α-cristobalite SiO2(101) with 4.9 single silanols per nm², band of the torsion of OH bonded to Hf (mixed with the antisymmetric Zr-Cl stretch of Cl bonded to Zr; one mode per cell) at the reacting site after the step Hf-O-H* + ZrCl4 → Hf-O-ZrCl3* + HCl (earlier: HfCl4 binds at O-H and loses Cl as HCl, then H2O replaces the grafted group's Cl with OH, releasing HCl (three times)), 1.6 nm² cell
functional: rev-vdW-DF2
remark: such values missed their lab check in r2SCAN+rVV10; the product may have lower forms; less sure, as it couples to atoms that were held
harmonic frequency: 328 1/cm